DFT results

Q: What does ωB97M-V//ωB97X-D3(BJ) give for the gas-phase dissociative ionization e⁻ + VI → V + I⁺ + 2 e⁻ (remark: not checked against measurements; includes a large, rough spin-orbit shift; a ground state's spin is unsure)?
A: The thermodynamic threshold energy at 0 K is 13.22 eV.

Q: What does r²SCAN-D4//ωB97X-D3(BJ) give for the gas-phase dissociative ionization e⁻ + SiF4(py) → SiF3(py) + F⁺ + 2 e⁻ (py: pyridine) (remark: not checked against measurements)?
A: The thermodynamic threshold energy at 0 K is 23.11 eV.